crystal, symmetry, case, theory, lowest optical phonon at the zone centre (negative if imaginary) [cm⁻¹]
Al2Ga2In2AsN5, "C2, monoclinic", -, PET-MAD-S 1.6 (machine-learned potential), 69.61
C8H6I4, "P-1, triclinic", at a pressure of 1.5 GPa, PET-OMAD-S+D3(BJ) (machine-learned potential), 42.72